short-circuited TiN(111)/Hf0.5Zr0.5O2(001)/TiN(111) capacitor with a polar Pca2_1 film and Ti-terminated electrodes, 8 cation planes thick, ordered alloy, rock-salt TiN strained to fit the film, abrupt single-domain model, polarization counted from cubic fluorite, with 1/2 O removed for each outermost cation at its top interface
functional: PBEsol with a finer k-mesh on r²SCAN+rVV10 geometries
remark: not checked against measurements
ΔE (Pup state minus P_down state): 0.00 J m⁻²